Simulation summary

[r²SCAN on HSE06 geometries] Al1 N1, sulfur–vacancy defect pair (S_N–V_N), charge -1, spin 1/2, about C1 symmetry, nucleus: N with 4 Al at 1.86 to 1.97 Å, 1.97 Å from the atom with the most spin: e²Qq/h (¹⁴N) = -0.27 MHz, atomic spin population (Voronoi partitioning) = 0.063 electrons
[r²SCAN on HSE06 geometries] Ga1 N1, scandium–vacancy defect pair (Sc_Ga–V_Ga), charge -2, spin 1/2, about C1 symmetry, nucleus: N with 4 Ga at 1.95 to 1.96 Å, 2.97 Å from the atom with the most spin, the higher in isotropic coupling's size of 2 such: e²Qq/h (¹⁴N) = 0.06 MHz, atomic spin population (Voronoi partitioning) = 0.038 electrons